{"compound": "Cu6AsSe2", "space_group": "C2/c", "method": "DFT (r2SCAN)", "electrons per atom (filled shells, Se 4p)": 4.8, "band centre from the Fermi level (filled shells, Se 4p) [eV]": -3.95}
{"compound": "GdNa2IO6", "space_group": "P2_1/c", "method": "DFT (r2SCAN)", "hole mass (at 18° from the normal to the ab plane) [m_e]": 3.5, "hole mass (along b) [m_e]": 4.1, "hole mass (at 18° from a) [m_e]": 6.5}
{"compound": "Eu3CaN2H2", "space_group": "Cm", "method": "DFT (r2SCAN)", "nearest neighbours (Ca–N) [Å]": 2.45, "nearest neighbours (Eu–N) [Å]": 2.48, "nearest neighbours (Ca–H) [Å]": 2.57}
{"compound": "TaSnSe2", "space_group": "C2", "method": "DFT (r2SCAN)", "unscreened plasma energy of free electrons [eV]": 3.69, "least unscreened plasma energy over polarisations [eV]": 2.47, "lowest plasmon [eV]": 19.03, "sunlight absorbed by an opaque piece [%]": 47, "daylight through a 10 nm film [%]": 40, "width of hyperbolic range [eV]": 0.00}
{"compound": "In3Sn4Te8", "space_group": "C2/m", "method": "r2SCAN+rVV10", "states at the Fermi level per eV per atom of its element (In 5s)": 0.23, "states at the Fermi level per eV per atom of its element (In 5p)": 0.11, "states at the Fermi level per eV per atom of its element (Sn 5s)": 0.19, "states at the Fermi level per eV per atom of its element (Sn 5p)": 0.15, "states at the Fermi level per eV per atom of its element (Te 5s)": 0.014, "states at the Fermi level per eV per atom of its element (Te 5p)": 0.34}
{"compound": "Pd2CoS2", "space_group": "Ibam", "method": "DFT (r2SCAN)", "field gradient Vzz (Co) [×10²¹ V/m²]": 3.05, "field gradient's asymmetry (Co)": 0.47, "quadrupole coupling size (Co) [MHz]": 31.0, "highest NQR line (Co) [MHz]": 6.49, "field gradient Vzz (S) [×10²¹ V/m²]": -3.36, "field gradient's asymmetry (S)": 0.09}
{"compound": "Nb6Mo5Ge", "space_group": "Immm", "method": "DFT (r2SCAN)", "interband ε2 (3 eV)": 24, "interband ε2 (5 eV)": 16}
{"compound": "PtPd3W2", "space_group": "Pmm2", "method": "DFT (r2SCAN)", "elastic constant (C11) [GPa]": 471, "elastic constant (C12) [GPa]": 228, "elastic constant (C13) [GPa]": 125, "elastic constant (C22) [GPa]": 391, "elastic constant (C23) [GPa]": 215, "elastic constant (C33) [GPa]": 480}
{"compound": "Ti4PbS8", "space_group": "R-3m", "method": "DFT (r2SCAN)", "states at the Fermi level [per eV per atom]": 0.48}
{"compound": "Ca(HSeO3)2·H2O", "space_group": "P-1", "method": "r2SCAN shifted to the HSE06 gap", "onset of direct absorption at 1 per μm [eV]": 5.98, "theoretical onset above band gap [eV]": 0.13, "onset of direct absorption at 10 per μm [eV]": 6.36, "direct absorption at 589 nm [per μm]": 0.00, "efficiency of an ideal solar cell 0.5 μm thick by direct absorption [%]": 0.0}
{"compound": "C26H34Br4Ru2", "space_group": "P-1", "method": "r2SCAN+rVV10", "hole mass (at 6° from b) [m_e]": 8.1, "hole mass (at 12° from the normal to the bc plane) [m_e]": 18}
{"compound": "IrTi4Sb2", "space_group": "I4/mcm", "method": "DFT (r2SCAN)", "net moment [μB/atom]": 0.00}
{"compound": "Cu3MgSr2As4", "space_group": "P-4m2", "method": "DFT (r2SCAN)", "mean interband ε2 from 800 to 2500 nm": 4.8}
{"compound": "MgEr2", "space_group": "I4/mmm", "method": "DFT (r2SCAN)", "electrons outside the atoms per formula unit": 0.13}
{"compound": "GaPt4Mg5", "space_group": "P4/mmm", "method": "DFT (r2SCAN)", "theoretical band gap with spin-orbit coupling [eV]": 0.00}
{"compound": "RhCrGeO6", "space_group": "P4_2nm", "method": "r2SCAN+U", "electrons per atom (filled shells, Cr 3d)": 4.0, "band centre from the Fermi level (filled shells, Cr 3d) [eV]": -3.15, "electrons per atom (filled shells, Rh 4d)": 6.9, "band centre from the Fermi level (filled shells, Rh 4d) [eV]": -3.62, "electrons per atom (filled shells, Ge 4s)": 0.6, "band centre from the Fermi level (filled shells, Ge 4s) [eV]": -8.56}